PbLaO2Br (Cmcm, orthorhombic), start: r²SCAN by GW (G₀W₀@r2SCAN) → calculated band gap 4.45 eV
TaV3H4 (C2/m, monoclinic) by r2SCAN → highest zone-centre line's slope with pressure 10.46 cm⁻¹ per GPa, highest zone-centre line's Grüneisen parameter 1.27, highest Raman-active line's slope with pressure 10.46 cm⁻¹ per GPa, least Grüneisen parameter of a zone-centre line above 50 cm⁻¹ 0.31, bulk modulus under hydrostatic pressure 194 GPa